Simulation summary

[GGA-PBEsol] VRhSb (space group #216), at a pressure of 5 GPa: calculated E_g = 0.00 eV